Formula & Space group & System & Theory & Result \\
\hline
CoPd(110) surface & Pmmm & 6.4 Å slab & optB88-vdW & magnetic moment 1.07 μ_B/atom \\
MgScGaO$_4$ & R3m & - & GGA-PBEsol & compression modulus 168 GPa \\